DFT results

atomic hydrogen incorporated interstitially just below the (111)-oriented Pt surface, hydrogen overlayer of 14.8 atoms/nm² (7 per cell), most loosely bound atom at its most stable interstitial site within a depth of 2.15 Å, others left adsorbed / RPBE on rescaled rev-vdW-DF2 geometries (remark: the same calculation in rev-vdW-DF2 missed its lab check on pure metals) / energy difference ΔE with respect to H at the surface adsorption site: 0.60 eV